DFT results

[HSE06] CuZn₂AlS₄ (space group I4̄): magnetic moment = 0.00 μB/atom
[r²SCAN] BaSi2 (space group P6/mmm): magnetic moment = 0.00 μB/atom
[r²SCAN] KSr₃Sn₁₁ReO₁₆ (space group P1): magnetic moment = 0.00 μB/atom
[r2SCANh] Mg16HfSn15P32 (space group I-4): magnetic moment = 0.00 μB/atom
[HSE06] TlY(BO₃)₂ (space group R3̄): magnetic moment = 0.00 μB/atom
[r2SCAN+rVV10] AlSbO4 (space group Cmmm): magnetic moment = 0.00 μB/atom
[r²SCAN] Ag₂CdSnSe₃S (space group P1): magnetic moment = 0.00 μB/atom
[HSE06] Rb₃PbNb₄(PO₄)₈ (space group Cm) (remark: the magnetic order is undecided): magnetic moment = 0.02 μB/atom